compound & case & functional & remark & ¹⁷O quadrupolar coupling constant C_Q [MHz] & asymmetry ηQ of the quadrupole coupling tensor \\
\hline
InGaZnO4 with an amorphous structure & O atom (neighbours Zn at 1.97 Å (which has 4 O), Zn at 1.98 Å (4 O), In at 2.09 Å (5 O), Zn at 2.27 Å (4 O); 2.37 Å from the defect) at an O vacancy (charge 0; the missing O was bonded to 1 In and 3 Zn; nearest metals Zn at 1.7 Å, Zn at 1.9 Å, In at 2.0 Å, Zn at 2.5 Å and Ga at 3.5 Å) & r2SCAN meta-GGA & such values missed their lab check; a learned potential made the glass; it may ionize in a larger cell & -2.06 & 0.57 \\